Compound, Space group, Case, Method, Remark, Highest phonon wavenumber at q = 0 (without LO–TO splitting) [cm⁻¹]
Be₂PN₃, Cmc2₁, "ε = +1.5% along [001], all other strain components zero", r2SCAN, without LO-TO splitting, 1016